| formula | symmetry | experiment | functional | ΔHf [eV atom⁻¹] |
|---|---|---|---|---|
| Cd2 Se1 Te3 Zn2 | C2 | - | r²SCAN+rVV10 | -0.58 |
| CuNbF6 | Fm-3m | - | r²SCAN | -2.80 |
| C1 F2 Sc2 | P3̄m1 | - | r²SCAN+rVV10 | -2.73 |
| O6 Se2 Te1 | P2₁/c | - | r²SCAN | -0.76 |
| Nb1 O4 V1 | C2/m | - | r²SCAN+U | -2.83 |
| F2 La2 O1 Se1 | R3̄m | - | r²SCAN | -3.76 |
| ordered Mg₀.₂Cd₀.₈S | I4̄ | - | r²SCAN+rVV10 | -0.95 |
| As2 H3 Li1 O7 | C2/m | - | r²SCAN | -1.37 |
| 24R-SiC | - | SiC (3C, F-43m): formation enthalpy = -66.9 kJ/mol (300 K) | r²SCAN | -0.30 |
| Al2TeSe2 | I41md | - | r²SCAN+rVV10 | -0.85 |
| O4 Se1 V1 | P2₁/c | - | r²SCAN+U | -1.67 |
| La2 S5 Sn1 | Pbam | - | r²SCAN | -1.78 |